{"compound": "Si0.5Ge0.5(100), with OH on each dimer's Si and H on its Ge, on alternate sides of the row versus methylated amorphous SiO2 (a model of SiOCH), with 2.8 Si-CH3 and 1.4 OH per nm²", "system": "initial uptake of bis(ethylcyclopentadienyl)ruthenium with no inhibitor, precursor at 10 Pa", "method": "transition-state theory on r2SCAN+rVV10 (no better than guessing on published processes)", "remark": "this method missed its lab check on sticking probabilities; first steps on ideal surfaces, not a film's selectivity; one patch of a glass that a learned potential made; the limits are for a further step that takes 1 s or no time; the slab may have a lower form; this approach missed its lab check on selectivity; uptake on SiOCH may be too high; uptake on hydroxylated SiGe may be too high", "lower limit of log10 of the uptake rate on hydroxylated SiGe over that on SiOCH (150 °C)": -0.2, "upper limit of log10 of the uptake rate on hydroxylated SiGe over that on SiOCH (150 °C)": 3.7}